First-principles data

Compound, Symmetry, System, Method, Result
Pt4Ni2Ge3, Amm2, -, PET-OMat-S (machine-learned potential), wavenumber of the lowest-lying optical phonon at the Brillouin zone centre (negative if imaginary) 58.43 1/cm
CuAu-ordered GaP0.5As0.5, -, -, PBEsol, wavenumber of the lowest-lying optical phonon at the Brillouin zone centre (negative if imaginary) 85.23 1/cm
ε-FeSi, P213, -3% uniaxial strain along [111], SevenNet-0 (machine-learned potential), wavenumber of the lowest-lying optical phonon at the Brillouin zone centre (negative if imaginary) 104.3 1/cm
SnHfSrBaO6, "Pmmm, orthorhombic", -, PBEsol, wavenumber of the lowest-lying optical phonon at the Brillouin zone centre (negative if imaginary) -81.48 1/cm
Cu2WS4, -, "sheet, +2% uniaxial strain in its plane, at right angles to a shortest lattice vector", PBEsol, wavenumber of the lowest-lying optical phonon at the Brillouin zone centre (negative if imaginary) 95.26 1/cm
TaSi5Ge6, "C2, monoclinic", -, r2SCAN, wavenumber of the lowest-lying optical phonon at the Brillouin zone centre (negative if imaginary) 66.06 1/cm
L12 PdCu3, Pm-3m, -, PBEsol, wavenumber of the lowest-lying optical phonon at the Brillouin zone centre (negative if imaginary) 152.8 1/cm
ordered Hf0.25Zr0.75O2, "C222, orthorhombic", -, SevenNet-l3i5 (machine-learned potential), wavenumber of the lowest-lying optical phonon at the Brillouin zone centre (negative if imaginary) 106.2 1/cm
ZrAg2BaTe4, "Cmm2, orthorhombic", +3% axial strain along [100] at fixed cross-section, SevenNet-l3i5 (machine-learned potential), wavenumber of the lowest-lying optical phonon at the Brillouin zone centre (negative if imaginary) 24.94 1/cm
GaBP2, "R3m, rhombohedral", -, SevenNet-0 (machine-learned potential), wavenumber of the lowest-lying optical phonon at the Brillouin zone centre (negative if imaginary) 130.5 1/cm
HfWTa4C6, "P3m1, trigonal", -, PET-OMAD-S (machine-learned potential), wavenumber of the lowest-lying optical phonon at the Brillouin zone centre (negative if imaginary) 62.05 1/cm
Fe2V, "P-3m1, trigonal", -, PET-OMat-S (machine-learned potential), wavenumber of the lowest-lying optical phonon at the Brillouin zone centre (negative if imaginary) 69.81 1/cm
MoSe2, -, "two-dimensional crystal, fixed MoS2 cell", PET-MAD-S 1.6 (machine-learned potential), wavenumber of the lowest-lying optical phonon at the Brillouin zone centre (negative if imaginary) 160.6 1/cm
PbBrI, F-43m, at 4 GPa, PBE+D3(BJ), wavenumber of the lowest-lying optical phonon at the Brillouin zone centre (negative if imaginary) 75.73 1/cm
IrCoNiAl, F-43m, -, PET-OMat-S (machine-learned potential), wavenumber of the lowest-lying optical phonon at the Brillouin zone centre (negative if imaginary) 159.6 1/cm
ordered ZnS0.75Se0.25, "P3m1, trigonal", -, RPBE, wavenumber of the lowest-lying optical phonon at the Brillouin zone centre (negative if imaginary) 48.86 1/cm
ordered HgSe0.8Te0.2, "I-4m2, tetragonal", "ε_[001] = -1%, uniaxial", PBEsol, wavenumber of the lowest-lying optical phonon at the Brillouin zone centre (negative if imaginary) 15.14 1/cm
InZnScO4, "R3m, rhombohedral", -2.4% axial strain along [11-20] at fixed cross-section, PBEsol, wavenumber of the lowest-lying optical phonon at the Brillouin zone centre (negative if imaginary) 77.56 1/cm
L21 AlFe2V, -, -, PBE, wavenumber of the lowest-lying optical phonon at the Brillouin zone centre (negative if imaginary) 230.7 1/cm
Ni3Pd2PtFe2, "Pmm2, orthorhombic", -, PET-OMat-S (machine-learned potential), wavenumber of the lowest-lying optical phonon at the Brillouin zone centre (negative if imaginary) 101.5 1/cm
ordered Ge0.75Si0.25, "P-4m2, tetragonal", "ε_[100] = +0.75%, uniaxial", GFN1-xTB (tight binding), wavenumber of the lowest-lying optical phonon at the Brillouin zone centre (negative if imaginary) 70.51 1/cm
AlLaH6, "R-3m, rhombohedral", "biaxial ε∥ = +0.5%, (0001) plane", MACE-MPA-0+D3(BJ) (machine-learned potential), wavenumber of the lowest-lying optical phonon at the Brillouin zone centre (negative if imaginary) -265.3 1/cm
half-Heusler TaFeSb, F-43m, +1% biaxial strain in the (001) plane, PBEsol, wavenumber of the lowest-lying optical phonon at the Brillouin zone centre (negative if imaginary) 174.8 1/cm; average high-frequency dielectric constant 21.23; directionally averaged long-wavelength refractive index 4.607
B2NP, "P-3m1, trigonal", -, rVV10, wavenumber of the lowest-lying optical phonon at the Brillouin zone centre (negative if imaginary) -671.7 1/cm